Computed values

a free-standing (011) film of 12 cation layers cut from polar orthorhombic (Pca21) ZrO2, polar axis c, with 3 H2O taken up on each face and 1 × (H⁺ taken off on the positive face and H⁺ added on the negative face) per 38 Å² cell by PBEsol on r²SCAN+rVV10 geometries (remark: not checked against measurements; sensitive to the arrangement of H) => vacuum level difference between the polar faces (positive minus negative) 0.41 eV
isolated slab with 8 metal-atom layers built from bulk ferroelectric Pca21 HfO2 in the (101) orientation, polarization along c, per 36 Å² cell: 3 H2O on each side, 1 H⁺ removed from the positive side and added to the negative side by r²SCAN+rVV10 (remark: not checked against measurements; some molecules are loosely bound and turn easily; sensitive to the arrangement of H) => vacuum level difference between the polar faces (positive minus negative) 0.99 eV, IP − IP_bare (each from the bulk valence band edge and averaged over both faces) -0.41 eV
a free-standing (111) film of 3 cation layers cut from polar orthorhombic (Pca21) Hf0.5Zr0.5O2, polar axis c, Hf and Zr in alternate planes, with 4 H2O taken up on each face and 1 × (H⁺ taken off on the positive face and H⁺ added on the negative face) per 45 Å² cell by r²SCAN on r²SCAN+rVV10 geometries (remark: not checked against measurements; some molecules are loosely bound and turn easily; sensitive to the arrangement of H) => vacuum level difference between the polar faces (positive minus negative) 0.85 eV